Simulation summary

Formula & Symmetry & System & Theory & Remark & Result \\
\hline
NaCa$_3$N & P6$_3$/mmc & pair: Ca Na & PET-MAD scaled to r2SCAN+rVV10, in a cluster expansion on structures that the potential relaxed and DFT didn't & or higher & disordering temperature by a learned potential's cluster expansion, scaled to DFT 4000 K; temperature of full disorder by a learned potential's cluster expansion, scaled to DFT 4000 K \\
Na$_4$AuHg & I422 & - & PBEsol & - & density 5.13 g/cm³; states at Fermi level 0.39 per eV per atom \\